Calculated properties

1. HfZr4Cu in P4/mmm, no. 123: DFT (r2SCAN) ρ × λ (worst axis) 21.5 ×10⁻¹⁶ Ω m²
2. SrZn2Al2 in I4/mmm, no. 139: DFT (r2SCAN) (remark: metallic, and in good metals electrons carry most of the heat) electronic thermal conductivity from the Wiedemann–Franz law at 300 K 69 W/m·K, bulk-to-shear modulus ratio 1.38, longitudinal elastic wave velocity (v_l) 5.26 km/s, shear wave velocity 3.20 km/s, mean sound speed 3.53 km/s, Debye temp. 385 K, minimum lattice contribution to the thermal conductivity 0.87 W/m·K